DFT results

crystal; case; functional; remark; forward activation energy [eV]; reverse reaction barrier [eV]; ΔE_rxn [eV]
•Si≡Si_3 centre near the interface of Si(001)/SiO₂/HfO₂; 0.6 Å into the Si from interface 4, the lower (001) face of Si against SiO2, total charge 0, reaction: Si-F + H2O → Si-OH + HF; r2SCAN+rVV10; "one path at one site in one model; not checked against measurements"; 1.32; 1.01; 0.31
SiO2 on Si0.75Ge0.25(001) strained to Si; Si dangling bond (backed by two Si and one Ge, a model of the Pb1 centre) near the interface, 1.0 Å into the Si0.75Ge0.25 from interface 1, total charge 0, reaction: Si-H + H′2 → Si-H′ + HH′; HSE06; "one path at one site in one model; this method missed its lab check"; 2.59; 2.74; -0.15